Simulation summary

R3m InGaZnO4 with Lu substituted for 6.25% of the Zn atoms (7.7×10²⁰ cm⁻³), periodically doped crystal, Ga and Zn segregated by layer, neutral dopants, cell held at the pristine r2SCAN size and shape, no spin-orbit interaction / r2SCAN meta-GGA (remark: not checked against measurements) / band velocity at the Fermi surface normalized to the undoped band's (corrected for the dopant array's band folding): 0.99 / unfolded spectral weight at the Fermi wave vector kF: 99 % / proportion of the band's wavefunction weight on Lu sites at E = EF: 0.5 % / percentage contribution of the replaced atom to the undoped band at the Fermi level: 0.5 %
product complex (PC) for the ligand exchange WOF4(g) + Al(CH3)3(g) → WO(CH3)F3(g) + Al(CH3)2F(g), multiplicity: singlet / ωB97M-V//ωB97X-D3(BJ) (ωB97X-V for some structures) (remark: not checked against measurements) / enthalpy relative to the separated reactants at 298 K: -189.9 kJ/mol
bare, unpassivated (100) TiN, C atom (bonded to 3 H and Pt; one of 3 alike) of intact adsorbed Pt(MeCp)Me3, coverage 0.86 × 10¹⁴ cm⁻² / r²SCAN ΔSCF on r²SCAN+rVV10 geometries (remark: its lab check passed, but had no case like this; partly dissociated, with a bond stretched by over 18%) / binding energy of the C 1s photoemission line (zero at the Fermi level, calibrated using one measured line): 283.97 eV
N–Si bond scission of SiN* to N* + Si* over the Al termination of Al3Ti(110) / rev-vdW-DF2 / d(N–Si) at the transition state for the bond being cleaved: 2.47 Å / magnitude of the imaginary vibrational wavenumber at the saddle point, slab kept rigid: 132 cm⁻¹ / Q_ads^TS (Bader, net): -2.93 e / zero-point energy contribution to the forward activation barrier: -0.02 eV
Si dangling bond back-bonded to one Ge, one O and one Si near the interface of HfO2/SiO2 on Si0.5Ge0.5(001) pseudomorphically strained to Si, 0.4 Å into the Si0.5Ge0.5 from interface 4, the lower (001) face of Si0.5Ge0.5 against SiO2, total charge +1, reaction: Si-H + H in a bond of the channel → bare Si + H2 / r2SCAN meta-GGA (remark: one path at one site in one model; the same calculation in HSE06 missed its lab check) / energy of the reaction's starting state measured from an isolated uncharged dangling bond, H2 in vacuum and a hole at the Si0.5Ge0.5 valence-band top: -0.04 eV / relative TS energy (reference: neutral dangling bond alone + H2 gas + hole at Ev of Si0.5Ge0.5): 1.14 eV / E_final − [E(isolated DB⁰) + E(H2, gas) + E(h⁺ at Si0.5Ge0.5 VBM)]: 0.22 eV
gaseous AuO, name: gold monoxide / r²SCAN-D4//ωB97X-D3(BJ) (remark: not checked against measurements) / vertical ionization potential: 9.96 eV / adiabatic ionisation energy: 10.00 eV / EA (vertical): 2.25 eV / EA_ad: 2.30 eV / anion VDE: 2.24 eV
face-centered tetragonal indium metal / DFT (PBEsol) (remark: not checked against measurements) / squared Drude plasma frequency (ħω_p)² along a: 109 eV² / square of the intraband plasma energy along the c axis: 114 eV²
one Ir atom on free-standing monolayer 1H-WSe2 with a vacancy of one W and three of its Se neighbours (cut from the upper face) / r²SCAN+rVV10 (remark: this method missed its lab check) / depth of the deepest binding site below the free-atom energy (positive if bound): 7.82 eV / transition-state energy for penetration relative to the free atom: -7.70 eV / formation energy at the most stable site, referenced to bulk Ir: -0.24 eV / saddle-point energy for Ir permeation through the sheet, relative to bulk Ir: -0.12 eV / lowest-energy-site energy with respect to an adatom on the pristine monolayer: -5.27 eV / transition-state energy for passing through the sheet, relative to an adatom on the pristine sheet: -5.15 eV
the gas-phase dissociation TaCl4(OMe) → TaCl4 + OCH3 / ωB97M-V//ωB97X-D3(BJ) (remark: not checked against measurements) / bond cleavage energy at 0 K: 3.94 eV
aqueous reaction in which water splits the Si-N bond of SiH2(NH2)-NHSiH3 (a molecular model of polysilazane or H-rich nitride), +3 explicit H2O, pure H2O, associative / ωB97M-V/SMD//B3LYP-D4 (remark: this method missed its lab check; ωB97M-V's Si-N barriers are far below those from measured etch rates) / gas-phase electronic contribution to the activation free energy at 25 °C: 40.4 kJ/mol / continuum solvation component of the Gibbs free energy barrier at 25 °C: -7.8 kJ/mol / ZPE contribution to ΔG‡ at 25 °C: 5.6 kJ/mol / thermal enthalpy part of the Gibbs energy barrier at 25 °C: -2.4 kJ/mol / entropic contribution (−TΔS‡) to the Gibbs free energy of activation at 25 °C: 46.9 kJ/mol
amorphous HfO2 with 6.7 OH per nm², reaction C6H13S* → C6H12 + S* + H* at a full inhibitor layer of hexanethiol (bound by HexSH + OH* → C6H13S* + H2O; 4.2 per nm²), 1.19 nm² cell / optB88-vdW//r²SCAN+rVV10 (remark: r2SCAN+rVV10 missed its lab check on layers' densities and losses; one patch of a glass that a learned potential made) / energy barrier to reaction: 2.14 eV / energy of reaction to the adsorbed products: 1.05 eV / reaction energy to the separated products: 2.28 eV / product desorption energy: 1.23 eV
gas-phase dissociative electron attachment e⁻ + GeH2Et2 → GeH2Et⁻ + C2H5 / CCSD(T)//ωB97X-D3(BJ) (remark: not checked against measurements) / thermochemical onset at 0 K: 1.77 eV
amorphous In-Ga-Zn oxide (In:Ga:Zn = 1:1:2), O atom (bonded to 3 Ga; 3.13 Å from the defect) at interstitial H (charge -1; as H on metal; nearest metals Zn at 1.7 Å, In at 1.9 Å, Zn at 2.3 Å, Zn at 2.9 Å and Ga at 3.1 Å) / LAK on r²SCAN geometries (remark: such values missed their lab check; a learned potential made the glass; usually not the lowest form at this charge; includes a lasting rearrangement of the glass) / ¹⁷O quadrupolar coupling constant C_Q: 5.17 MHz
4H-carborundum, diffusion of silicon-site antimony via silicon vacancies, path: the lowest for long-range travel within one plane, charge +1 / HSE06 hybrid DFT (remark: a rival form or path lies close; not checked against measurements) / volume of migration, defined as +∂Em/∂p: 11.6 Å³
otherwise H-covered Si0.5Ge0.5(001)-2×1, band of the symmetric Si-H stretch of SiH3 bonded to Si (2 modes per cell) at the reacting site after the step Si2H6(g) → SiH3* + SiH3* (at the two atoms of one dimer (bare Si and bare Si)), 2.5 nm² cell / rev-vdW-DF2 (remark: not checked against measurements; the product may have lower forms) / IR intensity per cell from the dynamic dipole normal to the surface: 36 km/mol
initially bare (110)-oriented rutile SnO2 after replacement of 0.8 × 10¹⁴ O atoms/cm² with 2 Cl per atom removed, reaction O(surface) + 2 HCl(g) → 2 Cl(surface) + H2O(g), A = 1.29 nm² per surface cell / r²SCAN+rVV10 (remark: not checked against measurements; sensitive to the slab's thickness) / mean energy change of the reaction on going from zero to this coverage: -2.33 eV
Al(CH3CH(CH2)CH3)(Me-amd) adsorbed on Al/Ni-terminated NiAl(110), Me-amd: N,N'-dimethylacetamidinate / rev-vdW-DF2 / net charge of the adsorbed species by Bader analysis: 0.45 e / ΔΦ (after minus before adsorption) at one adsorbate per 1.64 nm²: -0.92 eV / highest adsorbate normal-mode frequency (harmonic approximation): 3045 cm⁻¹
Ru (elemental ruthenium) (space group P6_3/mmc, hexagonal), Y on Ru's site at the coherent twin boundary on (10-11) / PBEsol on r²SCAN geometries (remark: not checked against measurements) / ΔE_seg (smaller-volume site in the fault plane, negative = segregation favored): 0.311 eV / ΔE_seg (most favorable site near the fault, negative = segregation favored): -0.754 eV
H elimination from cyclo[CH(SiH)CHCHCHCH]* to give cyclo[CH(Si)CHCHCHCH]* + H* on the Si-terminated (011) face of IrSi (b < a < c) / r²SCAN+rVV10//rev-vdW-DF2 (remark: not checked against measurements) / ΔE of reaction with adsorbates at infinite separation: 0.23 eV
amorphous In-Ga-Zn oxide (In:Ga:Zn = 1:3:2), O atom (bonded to 3 In and 1 Ga; 3.72 Å from the defect) at an O vacancy holding one H (charge -1; as H on metal; the missing O was bonded to 1 In and 3 Ga; nearest metals Ga at 1.8 Å, Ga at 2.2 Å, In at 2.2 Å, Ga at 2.4 Å and Ga at 3.0 Å) / HSE06 on r²SCAN geometries (remark: such values missed their lab check; a learned potential made the glass; metals trap two of the electrons, and in HSE06 such forms are almost never as stable as charge +1; includes a lasting rearrangement of the glass) / ¹⁷O quadrupolar coupling constant C_Q: -2.66 MHz
the reaction Ta((CH3)3CN)(NH2)* → Ta((CH3)3CN)* + NH2* on N-terminated ε-TaN(10-11) / RPBE//rev-vdW-DF2 / reaction barrier measured from the adsorbed reactant: 0.98 eV
Gd,Ti-codoped m-Hf0.5Zr0.5O2 (P21/c), 12.5% Gd and 6.25% Ti per cation site, compensating V_O on 3.12% of O sites, no applied stress, one SQS realization with cell contents Hf13Zr13Gd4Ti2O62 / r²SCAN+rVV10 / monoclinic angle β: 99.0 ° / volume/cation: 35.12 Å³
amorphous GaZnO_x (Ga/Zn = 1/2), O atom (bonded to 1 Ga and 3 Zn; 3.49 Å from the defect) at interstitial H (charge -1; as a hydroxyl; nearest metals Zn at 2.3 Å, Zn at 2.4 Å, Ga at 2.6 Å, Ga at 2.6 Å and Ga at 2.9 Å) / HSE06 on r²SCAN geometries (remark: such values missed their lab check; a learned potential made the glass; metals trap two of the electrons, and in HSE06 such forms are almost never as stable as charge +1; the sign means little, as η is near 1) / ¹⁷O quadrupolar coupling constant C_Q: -3.01 MHz
β-Si3N4(0001) surface with OH and NH densities of 6.0 and 6.0 nm⁻², respectively, reaction O-H* + MoCl5 → O-MoCl4* + HCl, slab cell with a surface area of 1.50 nm² / optB88-vdW//r²SCAN+rVV10 (remark: r2SCAN+rVV10 missed its lab check on barriers; a higher saddle may lie on the way; includes a surface proton's move; the slab has a lower form) / ETS − EIS, with the adsorbed state as initial state (IS): 1.62 eV
polar orthorhombic (Pca21) ZrO2 with N on 3.12% of the anion sites and H on 3.12% of the anion sites, unstrained Zr32O60N2H2 supercell / DFT (PBEsol) (remark: not checked against measurements) / VRH bulk modulus: 210 GPa / polycrystalline shear modulus in the Hill approximation: 100 GPa
gas-phase dissociative ionization e⁻ + PbMe → Pb⁺ + CH3 + 2 e⁻ / CCSD(T)//ωB97X-D3(BJ) (remark: not checked against measurements) / thermochemical onset at 0 K: 8.57 eV
alpha-Al2O3 (space group R-3c), Cr on Al's site, charge 0, spin 3/2, about C3 symmetry, nucleus: Cr with 6 O at 1.94 to 1.99 Å, part of the defect and with the most spin / DD-PBE0 on HSE06 geometries / site spin magnetisation (Voronoi-cell integration): 2.833 electrons
amorphous In-Ga-Zn-O (In:Ga:Zn = 4:2:3), O atom (neighbours Ga at 1.90 Å (which has 4 O), Ga at 1.92 Å (4 O), In at 2.17 Å (3 O); 3.79 Å from the defect) at an O vacancy holding one H (charge 0; as H on metal; the missing O was bonded to 2 In and 1 Zn; nearest metals In at 1.8 Å, Zn at 2.0 Å, In at 2.2 Å, In at 3.5 Å and Ga at 3.5 Å) / LAK on r²SCAN geometries (remark: not checked against measurements; a learned potential made the glass; it may ionize in a larger cell; this form is never the stable one in HSE06) / ¹⁷O isotropic hfcc: -33.8 MHz / ¹⁷O hyperfine principal value (smallest in magnitude): -26.0 MHz / principal ¹⁷O HFCC (middle in magnitude): -26.2 MHz / largest-magnitude principal value of the ¹⁷O hyperfine tensor: -49.3 MHz
wurtzite Al0.67Sc0.33N with substitutional Ca on 12.5% of cations, charge-compensated by N vacancies on 4.17% of the N sublattice, zero pressure, single Al26Sc16Ca6N46 SQS realization, lowest switching path found with all atoms free to move independently, 48 f.u. / r2SCAN meta-GGA (remark: not checked against measurements) / polarization reversal barrier: 38.0 meV per formula unit
Mo5Si3 (pentamolybdenum trisilicide) (space group I4/mcm, tetragonal), (101) face, outer planes as cut: Si/Mo/Mo/Si at depths of 0.0/0.4/1.1/1.5 Å, axes: 9.7 × 9.7 × 4.9 Å / optB88-vdW//rev-vdW-DF2 (remark: not checked against measurements) / electron work function: 4.58 eV
4H polytype of SiC (P6₃mc) in which antimony occupies 1.56% of the silicon sites (7.6×10²⁰ dopants per cm³), neutral dopant in a periodic supercell, hexagonal site with 4 C neighbors, undoped r2SCAN lattice parameters, 3m site symmetry, without SOC / r2SCAN meta-GGA (remark: not checked against measurements; another form is close in energy, and other methods may prefer it) / penetration of the Fermi level into the conduction band of the impurity-free host with as many electrons in a uniform positive background: 0.290 eV
product complex of the gas-phase reaction Si(CH3)3(OCH3) + Si(OH)3(Si(OH)3) → Si(CH3)3(Si(OH)3) + Si(OH)3(OCH3), singlet; second reactant: a molecular model of an oxygen vacancy, which is an Si-Si bond; surface modeled: silica / r²SCAN-D4//ωB97X-D3(BJ) (remark: not checked against measurements) / enthalpy relative to the separated reactants at 298 K: -69.4 kJ/mol